{"formula": "vacuum-separated HfO2 (101) slab containing 8 cation planes and constructed from the non-centrosymmetric orthorhombic structure (space group Pca2_1)", "case": "1 by 2 cell, polar axis c, positive face gains 1 F⁻ and negative face has as many O swapped out for F per 73 Å² cell", "xc": "one-shot HSE06 on r²SCAN+rVV10 orbitals and geometries", "remark": "not checked against measurements; includes the effect of the field from its faces' net charge", "excess energy per surface area (mean of both faces, relative to the crystal and free HF and H2O at 0 K) [J/m²]": 1.411, "energy relative to the bulk monoclinic (P21/c) phase and free HF and H2O at 0 K [meV per cation]": 472.6, "energy change from the bare film (per pair of charges put on the faces, taking up HF and giving off H2O, negative if favorable) [eV]": -4.724}